Q: What does r2SCAN+rVV10 give for Ba2P2Se6 [P21/c] (evaluated at temperature T = 600 K)?
A: The median mean free path of heat carriers is 15 nm, the median speed of heat-carrying phonons is 1.6 km s⁻¹ and the median τph (heat carriers) is 7.8 ps.

Q: What does DFT (r2SCAN) give for Zr3Pt4Sb4 (zirconium platinum antimonide) [I-42m] (evaluated at temperature T = 300 K)?
A: The median mean free path of heat carriers is 100 nm, the median speed of heat-carrying phonons is 2.1 km s⁻¹ and the median τph (heat carriers) is 34 ps.

Q: What does DFT (r2SCAN) give for BiInIrO6 [P-31c] (at 600 K)?
A: The median mean free path of heat carriers is 2.4 nm, the median speed of heat-carrying phonons is 1.9 km s⁻¹ and the median τph (heat carriers) is 1.6 ps.

Q: What does r2SCAN+rVV10 give for Ba3Sb2O [Pbam] (at 300 K)?
A: The median mean free path of heat carriers is 17 nm, the median speed of heat-carrying phonons is 1.7 km s⁻¹ and the median τph (heat carriers) is 8.9 ps.